Calculated properties

Q: What does r²SCAN give for Ta5Ni4As4 (I4/m)?
A: The closest Ni–As contact distance is 2.28 Å and the closest Ta–As contact distance is 2.63 Å.

Task: estimate the r²SCAN result for Y8CTe4S3 (R-3m).
Answer: closest Y–C contact distance 2.54 Å, closest Y–S contact distance 2.73 Å and closest Y–Te contact distance 3.08 Å